Simulation summary

| Formula | Functional | Elongation of the equilibrium crystal habit | Flatness of the equilibrium crystal habit | Area fraction of the dominant facet family in the Wulff shape [%] | Weighted surface energy of the Wulff shape [J m-2] | Energy of formation of a 5 nm nanocrystal [eV atom⁻¹] | Sphericity Ψ of the equilibrium particle shape |
|---|---|---|---|---|---|---|---|
| Hf2TlC MAX phase | r2SCAN | 1.02 | 1 | 40 | 1.93 | -0.448 | 0.94 |